HSE06 run on In₃B₂P₃As₂ (Imm2) finished: theoretical bandgap = 0.73 eV